TaNb2N3 [P-6m2] was studied in r2SCAN meta-GGA, where its mean atomic volume equals 10.8 Å3/atom.
Within GGA-PBE, a neutral Li vacancy (5-fold site) in Li4AgF5 [C2/m] (30-atom cell) is found to have a calculated widest gap in the density of states around E_F of 3.008 eV and a calculated energy separation between the highest filled and lowest empty states of 0.033 eV.
Within DFT-LDA, Se replacing B (site 2 of 4) in WMoB4 [R3m] (sublattice concentration 1/16) is found to have an electronic density of states near the Fermi level (within about 0.4 eV) of 0.255 states/eV per atom.
Within r2SCAN meta-GGA, a neutral native Cl interstitial in LiAgCl2 [Pmn21] (+0.5% biaxial strain in the (001) plane, 32-atom supercell) is found to have a total spin moment per cell of 1 μB and a maximum local spin moment of 0.233 μB.